## amorphous HfO₂ layer between (001)-oriented TaN electrodes with an additional 4.8 oxygen atoms per square nanometre, Ta atom (bonded to 6 N at 2.14 to 2.32 Å and 1 Ta at 2.75 Å; 2.3 Å into the electrode from the electrode's outer plane) in a stack
LAK ΔSCF on r²SCAN geometries results
remark: atoms' shifts narrowly missed their lab check; one small model of the interface; the stack has a lower, rebuilt form
Ta 4f BE shift vs. TaF₅(g) (solid from EF, gas from E_vac): -11.85 eV
relative Ta 4f binding energy (mean line inside the electrode set to zero): -0.07 eV